When tetragonal Ca6HfSe6S2 (I4/mmm) is calculated with GGA-PBEsol, the conduction-band effective mass is 0.50 m0.

When a neutral Ag interstitial in cubic AgCr4AlS8 (F-43m) (28-atom cell) is calculated with GGA-PBEsol (remark: not the ground state; doubtful: the moment doesn't fit the electron count, so bands are partly filled on this k-mesh), the net μ_spin per cell is 23.89 μB and the largest local spin magnetic moment μ_spin is 2.754 μB.

When Mo substituting for Sn in α-Sn (Fd-3m) (1 in 32) is calculated with MS0, the electronic DOS in a window of about ±0.4 eV centered on the Fermi energy is 0.125 states/eV per atom, the net μ_spin per cell is 2 μB and the largest local spin magnetic moment μ_spin is 1.737 μB.

We ran PET-OMat-S (machine-learned potential) on tetragonal Mo2RuNi (I4/mmm) and found that its compression modulus is 254 GPa.

We ran GGA-PBEsol on a (110)-oriented orthorhombic Ga3PAs2 surface (C222_1) (5.3 Å film) (remark: doubtful: the cells may differ in a second way, such as a distortion that only some of them made, so their differences needn't come from the stated change) and found that its calculated band-gap energy is 1.15 eV.

We ran LDA on a (110)-oriented tetragonal Fe3PtNi2 surface (P4/mmm) (7.3 Å film) (remark: doubtful) and found that its near-E_F spin polarization is -65.00 %.

We ran r²SCAN on Fe3Co4Ga (P4/mmm) and found that its a-axis length is 4.014 Å and its unit-cell edge length c is 5.693 Å.

We ran HSE06 on YAuSi (P-62m) and found that its electronic DOS in a window of about ±0.2 eV centered on the Fermi energy is 0.130 states/eV per atom.

When substitutional P on the As site in tetragonal Sc4AsSe3 (I4/mmm) (1 in 4) is calculated with TM (remark: doubtful: it includes the strain energy of another functional's geometry), the energy of substitution is -0.35 eV.

We ran GGA-PBEsol on a (001)-oriented orthorhombic NiSe2 surface (9.1 Å film) and found that its workfunction is 4.90 eV.

When tetragonal MgNi2AuN (P4/mmm) is calculated with mBEEF (remark: doubtful: it includes the strain energy of another functional's geometry), the formation energy from the elements is -0.25 eV per atom.

We ran PBEsol+DMFT on a (100)-oriented tetragonal ZrFe4Si2 surface (P4_2/mnm) (3.4 Å film) and found that its calculated band-gap energy is 0.00 eV.

When ε-Co3N is calculated with LDA, the electronic DOS in a window of about ±0.4 eV centered on the Fermi energy is 1.312 states/eV per atom, the near-E_F spin polarization is -33.73 % and the largest local spin magnetic moment μ_spin is 0.722 μB.

We ran r²SCAN on Cu2ZnCl4 (I-42m) and found that its conduction-band effective mass is 0.35 m0.

We ran HSE06 on rhombohedral CaZnSbH (R3m) and found that its a-axis length is 4.342 Å, its unit-cell edge length c is 15.84 Å, its density ρ is 4.396 g/cm3, its mean NN distance is 2.159 Å and its minimum nearest-neighbour distance is 1.697 Å.

When PbSnPo2 (R-3m) is calculated with PET-MAD-S 1.6 (machine-learned potential), the formation energy from the elements is -0.17 eV per atom.

When orthorhombic Ba2TaAs3 (Cmcm) is calculated with PET-OMAD-S (machine-learned potential) (remark: doubtful: it relaxed to a cell whose proportions differ from the given one's by over 8%), the formation energy from the elements is -0.88 eV per atom.

We ran r2SCAN+D3(BJ) on a 2D slab of monoclinic ZrSn3Se8 (P2/m) (2 layers) and found that its E_vac − E_CBM is 5.79 eV.

We ran r2SCAN+D3(BJ) on a 2D slab of monoclinic CdSbO2F (P2_1/m) (2 layers) and found that its E_vac − E_CBM is 3.98 eV.

When the neutral Cu vacancy in hexagonal Y2AuCuSi2 (P-6m2) (24-atom cell, from the pure elements) is calculated with r2SCAN+SOC, the formation enthalpy is 1.34 eV.

When a (11-20)-oriented rhombohedral SrPd2Al surface (R-3m) (8.7 Å film) is calculated with GGA-PBEsol, the γ_surf is 1.14 J/m2.

When a 2D slab of monoclinic In6TeS2Se3 (Cm) (1 layer) is calculated with rVV10, the formation energy from the elements is -0.41 eV per atom.

We ran SCAN+rVV10 on the neutral In vacancy in a sheet of InSbSSe2 (35-atom cell, from the pure elements) (remark: doubtful: it includes the strain energy of another functional's geometry) and found that its formation enthalpy is 3.85 eV.

When a (010) film of BaSi2 (about 8 Å thick, with Sr for the outermost Ba) is calculated with SCAN+rVV10, the electronic DOS in a window of about ±0.2 eV centered on the Fermi energy is 0.503 states/eV per atom.